* Hf₄SnAsN₂ (space group P6̄m2, hexagonal): N12 (remark: doubtful) density of states within about 0.4 eV of the Fermi level 0.372 states/eV per atom